hexagonal AgCuFe2O4 (P-6m2, #187) was studied in PBEsol (remark: doubtful: it relaxed to a cell whose proportions differ from the given one's by over 8%), where its mean density of states in a window of roughly ±0.2 eV centred on E_F equals 0.859 states/eV per atom, its spin polarization around the Fermi energy equals -90.99 % and its largest local spin magnetic moment μ_spin equals 1.027 μ_B.

Within r2SCAN, orthorhombic NbNiPt (Pma2, #28) (fixed NbCuNi cell) is found to have a calculated band gap of 0.00 eV.

Within EV93, rhombohedral ordered HgSe0.75Te0.25 (R3m, #160) (fixed Cd4Se3Te cell) is found to have a calculated band gap of 0.00 eV.

tetragonal Ta2V2NbCr7Mo4 (I-42m, #121) was studied in SevenNet-l3i5 (machine-learned potential), where its bulk modulus K equals 236 GPa.

Within PET-MAD-S 1.6 (machine-learned potential), orthorhombic Ag2SnSSe2 (Cmc21, #36) is found to have a V/N of 26.5 A^3/atom.

Within rev-vdW-DF2, monoclinic BiSbSe4 (C2/m, #12) is found to have a mean distance between the antimony site and the 6 closest atoms of 2.857 Å.

rhombohedral LaY3Hf4O14 (R-3m, #166) (under biaxial strain of -1.5% in the (0001) plane) was studied in PBEsol, where its average electron effective mass equals 0.66 m_e.

Within EAM (force field), hexagonal TiCu2Al (P63/mmc, #194) (+1.5% biaxial strain in (0001), no Poisson relaxation) is found to have a ΔE vs. the undeformed cell of 4.278 meV/atom and an average of the two in-plane principal stresses (tension taken as positive) of 2.867 GPa.

monoclinic Pd3Mn7 (C2/m, #12) was studied in HSE06, where its calculated band gap equals 0.00 eV.

tetragonal MgIn2Se4 (P-42m, #111) was studied in MS-B86bl, where its orientationally averaged effective hole mass (harmonic average) equals 0.476 m_e.

Within DSH, trigonal LaYCu2O4 (P-3m1, #164) is found to have a calculated band gap of 4.84 eV.

Within PBEsol, hexagonal AgFeO2 (P63/mmc, #194) (spiral order, spins rotating in 90° steps) is found to have a largest local spin magnetic moment μ_spin of 1.074 μ_B and an energy relative to the FM-initialized state of 8.925 meV per Fe atom.

Within r2SCAN, trigonal Ta2IrO6 (P-3m1, #164) (fixed Ru2IrO6 cell) is found to have a mean density of states in a window of roughly ±0.2 eV centred on E_F of 0.534 states/eV per atom, an elastic tensor component C11 of 401.6 GPa, an elastic tensor component C12 of 442.6 GPa, an elastic tensor component C13 of 389.1 GPa, an elastic tensor component C33 of 519.9 GPa and an elastic tensor component C44 of -332.1 GPa.

Within HSE06, tetragonal ZrCo3Al2 (P4/mmm, #123) is found to have a calculated band gap of 0.00 eV.

Ag2Sb2SeS5 (Cm) (at 6 GPa) was studied in PBEsol, where its mean density of states in a window of roughly ±0.2 eV centred on E_F equals 0.513 states/eV per atom.

monoclinic Ta2W3Ni (C2, #5) (pressure: 8 GPa) was studied in r2SCAN, where its V/N equals 15.5 A^3/atom.

L12 FePd3 (Pm-3m) (at 2.5 GPa) was studied in EAM (force field), where its V/N equals 13.9 A^3/atom.

GdAu2Ge2 (I4/mmm) was studied in BEEF-vdW, where its mean density of states in a window of roughly ±0.2 eV centred on E_F equals 0.581 states/eV per atom, its spin polarization around the Fermi energy equals -55.88 % and its largest local spin magnetic moment μ_spin equals 6.682 μ_B.

monoclinic Bi2YInO6 (Pc, #7) (under biaxial strain of +2.4% in the (001) plane) was studied in r2SCAN (remark: doubtful), where its average electron effective mass equals 0.68 m_e.

Within r2SCAN, monoclinic FePtP6 (C2/m, #12) is found to have a mean density of states in a window of roughly ±0.4 eV centred on E_F of 0.072 states/eV per atom.

triclinic ordered ZnSnAs0.5PSb0.5 (P1, #1) was studied in PET-MAD-S 1.6 (machine-learned potential), where its formation energy equals -0.21 eV/atom.

trigonal SnGeTe3 (P-31m, #162) was studied in optB88-vdW, where its formation energy equals -0.15 eV/atom.

Within r2SCAN+SOC, monoclinic ZrNb2Si3Ge3 (C2, #5) is found to have a mean density of states in a window of roughly ±0.2 eV centred on E_F of 0.222 states/eV per atom.

Within rVV10, triclinic C4Br4S3 (P-1, #2) (under biaxial strain of -0.75% in the (010) plane) (remark: doubtful) is found to have an average electron effective mass of 1.38 m_e.